{"compound": "TaN", "space_group": "P-6m2", "system": "WC-type structure, in shear on (11-20) along [0001], other stresses relaxed", "method": "RPBE", "remark": "not checked against measurements; in r2SCAN an instability sets in before the peak", "engineering shear strain γm corresponding to the stress maximum [%]": 23.2}